Simulation summary

- HfNBr/PtSeS vdW heterojunction: HSE06 with r2SCAN's spin-orbit shift calculated band gap of PtSeS 2.11 eV, calculated band gap of HfNBr 2.97 eV
- P-6m2 WC(10-10) on P63/mmc Mg(10-11), fit 3: r2SCAN+rVV10 work of separation 2.64 J/m^2, minimum atom–atom distance between film and substrate 2.12 angstrom, work function difference (WC minus Mg) 1.58 eV
- R-3m RbTmO2(0001) covered by Fm-3m NaI(100): r2SCAN+rVV10 work of separation 0.116 J/m^2, minimum atom–atom distance between film and substrate 3.96 angstrom, interface dipole barrier 0.161 eV
- Ta(110) on lithium niobate-structured LiTaO3(11−20): r2SCAN+rVV10 with HSE06 band edges n-type barrier height 1.18 eV
- Pnma YF3(101) covered by P4/mmm K2PdCl4(100): r2SCAN+rVV10 work of separation 0.297 J/m^2, minimum atom–atom distance between film and substrate 2.59 angstrom, interface dipole barrier -1.09 eV
- R3c BiAlO3(11-20) grown on F-43m ZnTe(110): r2SCAN+rVV10 with HSE06 band edges ΔEv (BiAlO3 relative to ZnTe) -2.31 eV, ΔEc (BiAlO3 relative to ZnTe) -0.660 eV
- MgAl3 (Pm-3m): DFT-r2SCAN bulk modulus K 75 GPa
- monoclinic In3AsP2(010) (Cc, no. 9): r2SCAN+rVV10 surface energy 0.8 J/m^2
- Ca on InGaP2(001): r2SCAN with HSE06 band edges (remark: this method failed a lab check: a barrier's change between two contacts on one III–V crystal; this method failed a lab check: a barrier's change between two nitrides or other such compounds on Si or Ge) n-type barrier height 0.221 eV, p-type barrier height 1.51 eV
- I-42d AgAlS2(101) grown on Pm-3m SrZrO3(110), lattice match 2: r2SCAN+rVV10 with HSE06 band edges ΔEv (AgAlS2 relative to SrZrO3) 2.17 eV, ΔEc (AgAlS2 relative to SrZrO3) 0.513 eV
- Pt(111) on Ga2O3(100) (β-gallia type): r2SCAN+rVV10 interfacial distance 2.43 angstrom
- Pnma SrHfO3(001) on F-43m GaAs(110): r2SCAN+rVV10 with HSE06 band edges ΔEv (SrHfO3 relative to GaAs) -3.65 eV, ΔEc (SrHfO3 relative to GaAs) 0.786 eV